DFT results

Formula	Symmetry	Case	Theory	CBM depth below vacuum [eV]
half-Heusler VRuSb(110)	-	outermost layer VRuSb, subsurface VRuSb, from the bulk band edges	hybrid DFT (HSE06)	3.53
Ba3 C3 Ir1 N3(10$\bar{1}$0)	P6$_3$/m, No. 176	outermost layer N, subsurface Ba, from the bulk band edges	DFT (r2SCAN)	1.32
Cr1 F3(11$\bar{2}$0)	R$\bar{3}$c, No. 167	outermost layer 2 F, subsurface F, from the bulk band edges	r²SCAN+U	5.43
α-MnSe(210)	-	outermost layer MnSe, subsurface MnSe, from the bulk band edges	hybrid DFT (HSE06)	2.78
ordered ZnSe$_{0.5}$S$_{0.5}$(10$\bar{1}$0)	P3m1, No. 156	outermost layer ZnS, subsurface ZnSe, from the bulk band edges	DFT (r2SCAN)	3.81
Cu1 Pt2 S4(10$\bar{1}$)	P2/m, No. 10	outermost layer Cu, subsurface 2 S, from the bulk band edges	DFT (r2SCAN)	5.25
Zr3N4	Pnma	(101) surface, ending in ZrN over N, from the bulk band edges	hybrid DFT (HSE06)	3.14
Bi1 O2(20$\bar{1}$)	C2/c, No. 15	outermost layer half a plane of Bi, subsurface 2 O, from the bulk band edges	DFT (r2SCAN)	4.38
Cs2 Hg1 O2(001)	I4/mmm, No. 139	outermost layer Cs, subsurface O, from the bulk band edges	r²SCAN+rVV10	0.33
ordered Hg$_{0.2}$Cd$_{0.8}$Te(01$\bar{1}$20)	R3m, No. 160	outermost layer HgCd$_4$Te$_5$, subsurface HgCd$_4$Te$_5$, from the bulk band edges	r²SCAN+rVV10	4.72
Cu2GaBS4	I-4	(110) surface, ending in CuBS2 over S, from the bulk band edges	DFT (r2SCAN)	3.33
MgNH	P6/m	(11-20) surface, ending in 2 H over MgNH, from the bulk band edges	hybrid DFT (HSE06)	1.96